DFT results

Q: What does DFT-PBEsol give for AlIrTaTc (No. 216) (remark: without LO-TO splitting)?
A: The highest Γ-point phonon frequency is 303 cm^-1.

Q: What does PET-OMat-S (machine-learned potential) give for Ru12W (No. 204)?
A: The Hill-averaged shear modulus GH is 74.44 GPa, the isotropic Young's modulus in the Voigt–Reuss–Hill (VRH) scheme is 204.8 GPa, the c11 is 442.4 GPa, the c12 is 188.8 GPa, the c44 is 51.33 GPa and the polycrystalline Poisson's ratio ν (Hill average) is 0.375.

Q: What does DFT-HSE06 give for the (001) surface of AlTa3 (No. 63) (4.7 Å thick)?
A: The vacuum work function is 4.81 eV.

Q: What does r²SCAN+SOC give for a neutral La vacancy in LaSc2NO2 (P-3m1) (54-atom cell, from the pure elements) (remark: doubtful: it includes the strain energy of another functional's geometry)?
A: The defect formation enthalpy ΔHf is 0.97 eV.

Q: What does rVV10 give for the (010) surface of anticotunnite Li2S (7.5 Å thick)?
A: The conduction band minimum below the vacuum level is 2.06 eV.

Q: What does DFT-HSE06 give for Ta3W4Cr (P4/mmm) (remark: doubtful: it includes the strain energy of another functional's geometry)?
A: The E_form is 0.09 eV/atom.

Q: What does DFT-PBEsol give for the (100) surface of Ag2MgSiTe4 (No. 121) (9.4 Å thick) (remark: doubtful: the cells may differ in a second way, such as a distortion that only some of them made, so their differences needn't come from the stated change)?
A: The specific surface energy is 0.56 J m⁻².

Q: What does r²SCAN+D3(BJ) give for the (10-10) surface of LaRhIn (P-62m) (13.1 Å film)?
A: The mean density of states in a window of roughly ±0.2 eV centred on EF is 0.691 states/eV per atom.

Q: What does DFT-HSE06 give for Sn substituting for Al in Mg6ZnAl (P-6m2) (1 in 6) (remark: doubtful: it includes the strain energy of another functional's geometry)?
A: The substitutional energy is -0.36 eV.

Task: estimate the HISS result for a neutral Ga vacancy (V(Ga)) in Ga2IrTi5 (No. 139) (32-site supercell).
Answer: mean density of states in a window of roughly ±0.4 eV centred on EF 0.514 states/eV per atom

Task: estimate the DFT-r2SCAN result for Zr incorporated on the Sr sublattice (Zr(Sr)) in Ga3Pd2Sr (No. 191) (Zr doping level: 16.7%).
Answer: mean density of states in a window of roughly ±0.4 eV centred on EF 0.440 states/eV per atom

Task: estimate the DFT-HSE06 result for Sn substituting for Bi in LiRuBi2O6 (P21/c) (1 in 8) (remark: not the ground state).
Answer: a-axis length 5.429 Å, lattice parameter b 5.822 Å, unit cell dimension c 9.487 Å, average of the 8 shortest interatomic distances from the doping site 2.347 Å and ΔV/V (per-atom volumes) -0.016 %

Q: What does DFT-HSE06 give for a neutral O vacancy (V(O)) (site 4 of 4) in As2CuMn2O8 (No. 2) (26-atom supercell, referenced to the pure elements) (remark: doubtful: it includes the strain energy of another functional's geometry)?
A: The defect formation enthalpy ΔHf is 2.62 eV.

Q: What does HSEsol+SOC give for the (11-20) surface of ordered Ga0.75Al0.25N (No. 160) (4.7 Å thick)?
A: The valence band maximum below the vacuum level is 6.17 eV.

Task: estimate the rVV10 result for Cu substituting for Ir in TiIrCoAl (P4mm) (1 in 8) (remark: doubtful: it includes the strain energy of another functional's geometry).
Answer: substitutional energy 1.22 eV

Q: What does DFT-r2SCAN give for S incorporated on the O sublattice (S(O)) (next to 2 Mn and 1 W) in HfMn2O8W (No. 65) (1-in-16 replacement) (remark: not the ground state)?
A: The net spin magnetisation per cell is 16 μB and the highest spin moment of any atom is 3.709 μB.